{"compound": "tetragonal Cu2Rh", "space_group": "I4/mmm", "system": "(001) facet, film thickness 5.5 Å", "method": "PBE", "avg. NN distance rNN [angstrom]": 2.603, "geometric slab thickness excluding atomic radii [angstrom]": 3.599, "shortest interatomic distance [angstrom]": 2.603}
{"compound": "Sb4SeTe5", "space_group": "Cm", "system": "(010) surface, 8.5 Å film", "method": "PBE", "avg. NN distance rNN [angstrom]": 2.769, "geometric slab thickness excluding atomic radii [angstrom]": 9.292, "shortest interatomic distance [angstrom]": 2.585}
{"compound": "orthorhombic ordered Ga0.5Al0.5As", "space_group": "Pmn2_1", "system": "(100) facet, film thickness 8.1 Å", "method": "r²SCAN", "avg. NN distance rNN [angstrom]": 2.431, "geometric slab thickness excluding atomic radii [angstrom]": 6.500, "shortest interatomic distance [angstrom]": 2.418}
{"compound": "rock-salt scandium nitride", "space_group": "Fm-3m", "system": "(110) facet, film thickness 9.5 Å", "method": "PBEsol", "avg. NN distance rNN [angstrom]": 2.110, "geometric slab thickness excluding atomic radii [angstrom]": 7.677, "shortest interatomic distance [angstrom]": 2.085}
{"compound": "CoNiB2", "space_group": "Pmc21", "system": "(010) surface, 7.8 Å film", "method": "PBE", "avg. NN distance rNN [angstrom]": 1.905, "geometric slab thickness excluding atomic radii [angstrom]": 6.574, "shortest interatomic distance [angstrom]": 1.665}
{"compound": "orthorhombic ordered Mg0.5Zn0.5Te", "space_group": "Pmc2_1", "system": "(110) facet, film thickness 11.6 Å", "method": "PBE", "avg. NN distance rNN [angstrom]": 2.669, "geometric slab thickness excluding atomic radii [angstrom]": 9.514, "shortest interatomic distance [angstrom]": 2.552}
{"compound": "cubic Pd (palladium)", "space_group": "Fd-3m", "system": "(001) facet, film thickness 8.4 Å", "method": "r²SCAN", "avg. NN distance rNN [angstrom]": 2.629, "geometric slab thickness excluding atomic radii [angstrom]": 7.264, "shortest interatomic distance [angstrom]": 2.468}
{"compound": "trigonal GaInAsSb", "space_group": "P3m1", "system": "(11-20) facet, film thickness 6.6 Å", "method": "PBE", "avg. NN distance rNN [angstrom]": 2.600, "geometric slab thickness excluding atomic radii [angstrom]": 5.198, "shortest interatomic distance [angstrom]": 2.482}
{"compound": "zinc-blende cadmium sulfide", "system": "(110) facet, film thickness 18.5 Å", "method": "PBEsol", "avg. NN distance rNN [angstrom]": 2.494, "geometric slab thickness excluding atomic radii [angstrom]": 16.79, "shortest interatomic distance [angstrom]": 2.446}
{"compound": "CuLaO2", "system": "(11-20)-oriented film, approximately 8 Å thick, with In on the outermost La sites", "method": "PBE", "avg. NN distance rNN [angstrom]": 1.935, "thickness excluding van der Waals radii [angstrom]": 5.449, "distance from a substituent to the closest unsubstituted atom of the slab [angstrom]": 2.086}
{"compound": "trigonal NbHf2N3", "space_group": "P-3m1", "system": "(10-10) facet, film thickness 8.3 Å", "method": "PBE", "avg. NN distance rNN [angstrom]": 2.116, "geometric slab thickness excluding atomic radii [angstrom]": 7.005, "shortest interatomic distance [angstrom]": 1.972}
{"compound": "orthorhombic ZnHg2Te3", "space_group": "Imm2", "system": "(010) facet, film thickness 20.6 Å", "method": "PBE", "avg. NN distance rNN [angstrom]": 2.739, "geometric slab thickness excluding atomic radii [angstrom]": 18.54, "shortest interatomic distance [angstrom]": 2.651}